Calculated properties

Q: What does DFT (r2SCAN) give for the Mn₂Pd₅Au₅(313̄) surface in C2/m, #12?
A: The r2SCAN-calculated adsorption energy E_ads for CO is -1.348 eV.

Q: What does DFT (r2SCAN) give for the CePtGe₂(105) surface in Immm, #71?
A: The r2SCAN-calculated adsorption energy E_ads for CO is -1.048 eV.

Task: estimate the DFT (r2SCAN) result for the (010) surface of Mn6Co5Ga in Cmmm.
Answer: r2SCAN-calculated adsorption energy E_ads for CO -1.70 eV, E_ad of C using r²SCAN 1.64 eV and difference in adsorption energy (C minus CO) at the r2SCAN level 3.34 eV

Q: What does DFT (r2SCAN) give for the (210) surface of YPtGe in Pnma (slab: large)?
A: The r2SCAN-calculated adsorption energy E_ads for CO is -1.588 eV.

Task: estimate the DFT (r2SCAN) result for the (100) surface of Hf3ZrN4 in Pm-3m (slab: large).
Answer: r2SCAN-calculated adsorption energy E_ads for CO -1.438 eV

Task: estimate the DFT (r2SCAN) result for the Hf₄Zr₂C₅(101̄) surface in C2/m, #12 (slab: large).
Answer: r2SCAN-calculated adsorption energy E_ads for CO -3.22 eV

Q: What does DFT (r2SCAN) give for the LaPtGe(112) surface in I4₁md, #109?
A: The r2SCAN-calculated adsorption energy E_ads for CO is -1.387 eV.

Task: estimate the DFT (r2SCAN) result for the L12 ScPt₃(111) surface in Pm3̄m, #221 (slab: large).
Answer: r2SCAN-calculated adsorption energy E_ads for CO -2.095 eV

Q: What does DFT (r2SCAN) give for the (11-22) surface of Ti3O in P-31c?
A: The r2SCAN-calculated adsorption energy E_ads for CO is -3.727 eV.

Q: What does DFT (r2SCAN) give for the Ni₂Rh₃(201̄) surface in C2/m, #12 (slab: large)?
A: The r2SCAN-calculated adsorption energy E_ads for CO is -2.141 eV.

Q: What does DFT (r2SCAN) give for the Ti₃N(0001) surface in R3̄c, #167 (slab: large)?
A: The r2SCAN-calculated adsorption energy E_ads for CO is -3.893 eV.

Q: What does DFT (r2SCAN) give for the Hf₂Ti₂N₃(311̄) surface in C2/m, #12?
A: The r2SCAN-calculated adsorption energy E_ads for CO is -2.44 eV.

Q: What does DFT (r2SCAN) give for the (113) surface of TaMn2Pt9 in P4/mmm?
A: The r2SCAN-calculated adsorption energy E_ads for CO is -1.97 eV, the E_ad of C using r²SCAN is 1.57 eV and the difference in adsorption energy (C minus CO) at the r2SCAN level is 3.54 eV.

Q: What does DFT (r2SCAN) give for the Ti₄O(0001) surface in R3̄, #148 (slab: large)?
A: The r2SCAN-calculated adsorption energy E_ads for CO is -3.944 eV.

Task: estimate the DFT (r2SCAN) result for the La₃Pt₂(0001) surface in R3̄, #148 (slab: large).
Answer: r2SCAN-calculated adsorption energy E_ads for CO -2.007 eV

Task: estimate the DFT (r2SCAN) result for the Ag₂ZnSiTe₄(110) surface in I4̄, #82.
Answer: r2SCAN-calculated adsorption energy E_ads for CO -0.44 eV, r2SCAN-calculated adsorption energy E_ads for H₂O -0.93 eV and E_ads(CO) − E_ads(H₂O) (r2SCAN) 0.49 eV